First-principles data

Compound, Space group, System, Theory, Remark, Result
CH6BF4N3, "R3m, No. 160", P = 2 GPa, r2SCAN+D3(BJ), -, electron effective mass 2.18 electron masses
Sr8Ir4Fe3Co intermetallic, "R3m, No. 160", lattice parameters set to Sr8Ir4CoPt3 values, LDA, -, density of states within about 0.4 eV of the Fermi level 0.971 states/eV per atom; spin polarisation near the Fermi level -44.93 %; largest spin moment on one atom 2.343 μB
beryllium tin lead antimonide (Be2SnPbSb4), "I-4, No. 82", -, PBEsol, -, density of states within about 0.2 eV of the Fermi level 0.108 states/eV per atom
Ag5Cu3 intermetallic, "P4/mmm, No. 123", -, EAM (force field), without LO-TO splitting, highest zone-center phonon 221 cm⁻¹